According to HSE, a nearest-neighbor Zr_Hf–Ta_Hf pair in ferroelectric orthorhombic hafnia (remark: some electrons of Ta_Hf–Zr_Hf(-4) may be the host's own; some electrons of Ta_Hf(-4) may be the host's own) has a binding energy (positive if they attract) (Ta_Hf(-4) + Zr_Hf(0) → Ta_Hf–Zr_Hf(-4)) of 0.20 eV.